Compound, System, Functional, Remark, Wave number (harmonic) [cm⁻¹]
α-cristobalite SiO2(101) slab bearing 4.9 single silanols (≡Si-OH) per square nanometer of surface, "band of the Si-O stretch of O bonded to Hf and Si (mixed with the Hf-O stretch of O bonded to Hf and Si; one mode per cell) at the reacting site after the step O-H* + HfCp(NMe2)3 → O-Hf(C5H5)(NMe2)2* + HNMe2, 1.6 nm² cell", rev-vdW-DF2, such values missed their lab check in r2SCAN+rVV10; the product may have lower forms, 1023